DFT results

Ba2Mg3Si4 (C2/m), r2SCAN structure, axes b < a < c
functional: LAK
ratio λ/⟨σ⟩ of mean free path to direction-averaged conductivity (constant λ): 110 ×10⁻¹⁶ Ω m²